compound	case	theory	remark	Ne kinetic energy after reflection [eV]	reflected Ne energy as a percentage of its incident energy [%]	outgoing angle of the reflected neon atom with respect to the surface normal [degrees]	lab-frame scattering angle of reflected Ne w.r.t. its incident direction [degrees]
restructured amorphous Si3N4 with fluorine and NH	one impact of a neutral 25 eV Ne atom, incident along the normal, on a line that passes 1.77 Å from H 0.7 Å above the top and 1.30 Å from N at the top, slab at 0 K	r2SCAN molecular dynamics	not checked against measurements; one trajectory, not a mean; a learned potential made the glass	5.65	22.6	44	136